Simulation summary

With DFT (r2SCAN), we obtain for LiAg$_{4}$Sb(010) surface (space group Cmmm) a surface energy of 0.58 J/m².
Calculations on TiNiIr2 (space group P4/mmm) with DFT (r2SCAN) yield a volume of 13.4 Å³ per atom.
With DFT (r2SCAN), we obtain for neutral V$_{Be}$ in SrBe$_{3}$O$_{4}$ (space group P$\bar{6}$2c) (Be-rich chemical potentials) a formation energy of 8.41 eV.
Calculations on ZnSn2O5 (space group Cmcm) with an optimally tuned hybrid with spin-orbit coupling yield a theoretical band gap of 3.60 eV.